r2SCAN+rVV10 run on monoclinic Ag2 Ba1 S2 Se2 Sn1 [C2] finished: silver electric field gradient (V_zz) = -14.0 ×10²¹ V/m², asymmetry parameter of the electric field gradient at Ag = 0.54, barium electric field gradient (V_zz) = -2.81 ×10²¹ V/m², asymmetry parameter of the electric field gradient at Ba = 0.33, absolute value of eQV_zz/h at the barium nucleus = 16.0 MHz, highest ν_NQR(Ba) = 8.17 MHz
r2SCAN+U run on KVO(PO4) [P212121] finished: potassium electric field gradient (V_zz) = -1.59 ×10²¹ V/m², asymmetry parameter of the electric field gradient at K = 0.13, absolute value of eQV_zz/h at the potassium nucleus = 2.32 MHz, highest ν_NQR(K) = 1.16 MHz, vanadium electric field gradient (V_zz) = 6.48 ×10²¹ V/m², asymmetry parameter of the electric field gradient at V = 0.14
r²SCAN run on orthorhombic Mg3 Rh1 Sn2 [Immm] finished: rhodium electric field gradient (V_zz) = -1.01 ×10²¹ V/m², asymmetry parameter of the electric field gradient at Rh = 0.61, tin electric field gradient (V_zz) = -4.37 ×10²¹ V/m², asymmetry parameter of the electric field gradient at Sn = 0.80
r²SCAN run on orthorhombic Ni1 Pt1 Ti2 [Pmmn] finished: nickel electric field gradient (V_zz) = 2.33 ×10²¹ V/m², asymmetry parameter of the electric field gradient at Ni = 0.43, absolute value of eQV_zz/h at the nickel nucleus = 9.13 MHz, highest ν_NQR(Ni) = 4.70 MHz
r2SCAN+rVV10 run on C12H11Br2CuN3 [P21] finished: copper electric field gradient (V_zz) = -8.37 ×10²¹ V/m², asymmetry parameter of the electric field gradient at Cu = 0.18, absolute value of eQV_zz/h at the copper nucleus = 44.5 MHz, highest ν_NQR(Cu) = 22.4 MHz
r²SCAN run on SrNbSbO6 [P-31c] finished: oxygen electric field gradient (V_zz) = 5.90 ×10²¹ V/m², asymmetry parameter of the electric field gradient at O = 0.34, absolute value of eQV_zz/h at the oxygen nucleus = 3.65 MHz, highest ν_NQR(O) = 1.07 MHz
r²SCAN run on monoclinic In1 Ti3 Zn1 [C2/m] finished: zinc electric field gradient (V_zz) = -2.06 ×10²¹ V/m², asymmetry parameter of the electric field gradient at Zn = 0.73, absolute value of eQV_zz/h at the zinc nucleus = 6.08 MHz, highest ν_NQR(Zn) = 1.68 MHz, indium electric field gradient (V_zz) = 7.61 ×10²¹ V/m², asymmetry parameter of the electric field gradient at In = 0.18
r2SCAN+rVV10 run on orthorhombic Bi3 Y1 [Pmm2] finished: yttrium electric field gradient (V_zz) = -0.86 ×10²¹ V/m², asymmetry parameter of the electric field gradient at Y = 0.51